| Compound | System | Theory | Energy of the next electron configuration found above the lowest (0.4 Å apart) [eV] | Energy of the next electron configuration found above the lowest (0.45 Å apart) [eV] | Energy of the next electron configuration found above the lowest (0.8 Å apart) [eV] | Energy of the next electron configuration found above the lowest (0.9 Å apart) [eV] | Energy of the next electron configuration found above the lowest (1 Å apart) [eV] | Energy of the next electron configuration found above the lowest (1.1 Å apart) [eV] |
|---|---|---|---|---|---|---|---|---|
| neutral Lu atom interacting with a neutral Ta atom in vacuum | lowest of the calculated electronic states | scalar-relativistic r2SCAN | 0.69 | 0.13 | 0.52 | 0.90 | 0.90 | 0.93 |